Computed values

Mg$_3$BN$_3$ (P6$_3$/mmc), anion: N by DFT (r2SCAN) -> reaction energy for hydrolysis to NH$_3$ -2.74 eV per H₂O
Al$_2$SiS (I$\bar{4}$2d) by an optimally tuned hybrid (PBE-based) -> theoretical smallest vertical gap minus fundamental gap at the optimally tuned hybrid level 0.40 eV, tuned amount of Fock exchange in the short range 23.4 %, WF spread Ω for the orbital used to tune the hybrid 7.99 Å²
LiGe$_3$SbTe$_5$ (R3m) by hybrid DFT (HSE06) -> theoretical smallest valence-to-conduction band separation at the same k-point 1.17 eV, theoretical band gap with SOC 0.72 eV
Lu$_2$GeO$_5$ (C2/c) by DFT (r2SCAN) -> ρ$_{calc}$ 7.73 g/cm3, ΔE vs. competing phases 19 meV per atom, cohesive energy E$_c$ 6.48 eV/atom
K$_2$AsH (Cmcm) by hybrid DFT (HSE06) -> theoretical smallest valence-to-conduction band separation at the same k-point 1.85 eV
two-layer pseudowollastonite (CaSiO$_3$) (C2/c) by DFT (r2SCAN) (remark: without LO-TO splitting) -> maximum zone-center phonon frequency (no LO-TO splitting) 1171 1/cm
BaPb3-type Al$_3$Y, (10$\bar{1}$1) slab by DFT (r2SCAN) -> surface energy 1.26 J m-2
BeGeAsP (Cc), (130) surface by r2SCAN+rVV10 -> surface energy 1.24 J m-2